First-principles data

We ran ωB97M-V//ωB97X-D3(BJ) on the gas-phase dissociation TeHPh⁺ → TePh + H⁺ (remark: not checked against measurements) and found that its 0 K dissociation energy is 8.16 eV.